gas-phase reaction ZrCl2(NMe2)2 → ZrCl(NMe2)2 + Cl
functional: a collision-limit estimate on ωB97M-V//PBE0-D3(BJ)
remark: not checked against measurements
log10 of an upper bound on the high-pressure rate constant in s⁻¹ at 200 °C: -39.6
log10 of an upper bound on the high-pressure rate constant in s⁻¹ at 300 °C: -29.8
log10 of an upper bound on the high-pressure rate constant in s⁻¹ at 400 °C: -22.9

gas-phase reaction V(SiMe3)4 → V(SiMe3)3 + SiMe3
functional: a collision-limit estimate on ωB97M-V//PBE0-D3(BJ)
remark: not checked against measurements
log10 of an upper bound on the high-pressure rate constant in s⁻¹ at 200 °C: 0.5
log10 of an upper bound on the high-pressure rate constant in s⁻¹ at 300 °C: 3.8
log10 of an upper bound on the high-pressure rate constant in s⁻¹ at 400 °C: 6.0

gas-phase reaction GeCl3(NEtMe) → GeCl3 + NEtMe
functional: a collision-limit estimate on ωB97M(2)//PBE0-D3(BJ)
remark: not checked against measurements
log10 of an upper bound on the high-pressure rate constant in s⁻¹ at 200 °C: -14.6
log10 of an upper bound on the high-pressure rate constant in s⁻¹ at 300 °C: -8.6
log10 of an upper bound on the high-pressure rate constant in s⁻¹ at 400 °C: -4.4

gas-phase reaction PMe2(tBu) → PMe2 + tBu
functional: a collision-limit estimate on ωB97M(2)//PBE0-D3(BJ)
remark: not checked against measurements
log10 of an upper bound on the high-pressure rate constant in s⁻¹ at 200 °C: -11.1
log10 of an upper bound on the high-pressure rate constant in s⁻¹ at 300 °C: -5.6
log10 of an upper bound on the high-pressure rate constant in s⁻¹ at 400 °C: -1.8

gas-phase reaction HfEt2 → HfEt + Et
functional: a collision-limit estimate on CCSD(T)//PBE0-D3(BJ)
remark: not checked against measurements
log10 of an upper bound on the high-pressure rate constant in s⁻¹ at 200 °C: -11.9
log10 of an upper bound on the high-pressure rate constant in s⁻¹ at 300 °C: -6.5
log10 of an upper bound on the high-pressure rate constant in s⁻¹ at 400 °C: -2.7

gas-phase reaction Be(OiPr)2 → Be(OiPr) + OiPr
functional: a collision-limit estimate on CCSD(T)//PBE0-D3(BJ)
remark: not checked against measurements
log10 of an upper bound on the high-pressure rate constant in s⁻¹ at 200 °C: -38.6
log10 of an upper bound on the high-pressure rate constant in s⁻¹ at 300 °C: -28.5
log10 of an upper bound on the high-pressure rate constant in s⁻¹ at 400 °C: -21.4

gas-phase reaction TaCl4(NSi2H6) → TaCl4 + NSi2H6, NSi2H6: disilylamido
functional: a collision-limit estimate on CCSD(T)//PBE0-D3(BJ)
remark: not checked against measurements
log10 of an upper bound on the high-pressure rate constant in s⁻¹ at 200 °C: -21.8
log10 of an upper bound on the high-pressure rate constant in s⁻¹ at 300 °C: -14.5
log10 of an upper bound on the high-pressure rate constant in s⁻¹ at 400 °C: -9.4

gas-phase reaction YCl2Br → YCl2 + Br
functional: a collision-limit estimate on ωB97M(2)//PBE0-D3(BJ)
remark: not checked against measurements
log10 of an upper bound on the high-pressure rate constant in s⁻¹ at 200 °C: -32.7
log10 of an upper bound on the high-pressure rate constant in s⁻¹ at 300 °C: -24.1
log10 of an upper bound on the high-pressure rate constant in s⁻¹ at 400 °C: -18.1

gas-phase reaction [In(vinyl)Cl2]2 → 2 In(vinyl)Cl2
functional: a collision-limit estimate on ωB97M(2)//PBE0-D3(BJ)
remark: not checked against measurements
log10 of an upper bound on the high-pressure rate constant in s⁻¹ at 200 °C: 4.8
log10 of an upper bound on the high-pressure rate constant in s⁻¹ at 300 °C: 7.3
log10 of an upper bound on the high-pressure rate constant in s⁻¹ at 400 °C: 9.0

the gas-phase reaction [Ag(iPr-amd)]2 → 2 Ag(iPr-amd), iPr-amd: N,N'-diisopropylacetamidinato
functional: a collision-limit estimate on ωB97M-V//PBE0-D3(BJ)
remark: not checked against measurements
log10 of an upper bound on the high-pressure rate constant in s⁻¹ at 200 °C: -10.3
log10 of an upper bound on the high-pressure rate constant in s⁻¹ at 300 °C: -4.7
log10 of an upper bound on the high-pressure rate constant in s⁻¹ at 400 °C: -0.8

gas-phase reaction AlCl2(NC4H8) → AlCl2 + NC4H8, NC4H8: pyrrolidino
functional: a collision-limit estimate on ωB97M(2)//PBE0-D3(BJ)
remark: not checked against measurements
log10 of an upper bound on the high-pressure rate constant in s⁻¹ at 200 °C: -23.4
log10 of an upper bound on the high-pressure rate constant in s⁻¹ at 300 °C: -15.8
log10 of an upper bound on the high-pressure rate constant in s⁻¹ at 400 °C: -10.5

gas-phase reaction LaCp3(SMe2) → LaCp3 + Me2S
functional: a collision-limit estimate on ωB97M-V//PBE0-D3(BJ)
remark: not checked against measurements
log10 of an upper bound on the high-pressure rate constant in s⁻¹ at 200 °C: 10.3
log10 of an upper bound on the high-pressure rate constant in s⁻¹ at 300 °C: 11.7
log10 of an upper bound on the high-pressure rate constant in s⁻¹ at 400 °C: 12.6